[r²SCAN] intermetallic Ti5Mn4Fe in P4/mmm, (001) surface, terminated by Mn over Ti, Mn, Ti and Fe: electron work function = 3.64 eV
[r2SCAN+rVV10 with HSE06 band edges] δ-GaSe in P63mc, As on Se's site, site 2b at 1/3 2/3 0.61: transition level ε(0/-) measured from the VBM = 0.08 eV, transition level ε(0/-) measured down from the CBM = 1.78 eV
[r²SCAN] ruthenium trioxide in P6322, (0001) surface, terminated by a half-occupied layer of O over Ru: surface formation energy = 0.60 J/m²
[r²SCAN] intermetallic ZrV2Ga4 in I4/mmm, neutral Vac(Ga) center, Ga-rich: formation energy E_f = 2.24 eV
[HSE06 on a learned potential's paths] rhombohedral bismuth telluride, V(Te) migration, ion charge: -2, path: the easiest: E_m = 1.09 eV
[HSE] cuprite cuprous oxide, nearest-neighbor Zn(Cu)–Zn(Cu) pair (remark: the host may rearrange around Zn_Cu–Zn_Cu(-1); shallow levels aren't counted): minimum stable defect charge q = -1 e
[r²SCAN] MgPdF6 (magnesium palladium fluoride) in R-3, (01-12) surface, terminated by F over 2 F, from the bulk band edges: conduction band minimum below the vacuum level = 7.26 eV
[r²SCAN] Ca6Sn2Ge (calcium tin germanide) in P-62m, (10-10) surface, terminated by Ca over Sn: electron work function = 2.73 eV
[r2SCAN with HSE06 band edges] HgBeS2 (mercury beryllium sulfide) in I-42d, Ni(Hg) center, in the growth that favours it most (remark: further charges may be stable): formation energy with the Fermi level at midgap = 0.44 eV
[r2SCAN with HSE06 band edges] grossular (Ca3Al2Si3O12), Al(Ca) center: zero-phonon energy for hole capture at a centre of charge 0 = 6.08 eV, E_rel (h⁺ capture at q = 0) = 1.62 eV, ⟨ħω⟩ (h⁺ capture, initial q = 0) = 64 meV, S (Huang–Rhys, lower bound) for h⁺ capture at q = 0 = 25.3, classical nonradiative hole-trapping barrier (defect charge 0 before capture) = 3.07 eV, emission peak energy for radiative hole capture in charge state 0 = 4.46 eV
[r2SCAN+U] Ba2CrO4 (barium chromium oxide) in Pnma, (101) surface, terminated by 2 O over Ba, from the bulk band edges: ionisation energy = 3.04 eV
[r²SCAN] La6Mg23P (lanthanum magnesium phosphide) in Fm-3m, neutral V(P) center, P-rich: formation energy E_f = 4.25 eV